Computed values

According to PBEsol on HSE06 geometries, a substitutional Sb impurity at the Ga site (Sb_Ga) in hexagonal GaN (charge +1, spin 1/2, about C3v symmetry, nucleus: Ga with 4 N at 1.92 to 1.97 Å, 3.88 Å from the atom with the most spin, mean of 6 alike) has a ⁶⁹Ga quadrupole coupling constant of 12.8 MHz and a spin density integrated over the atom's Voronoi cell of 0.003 electrons.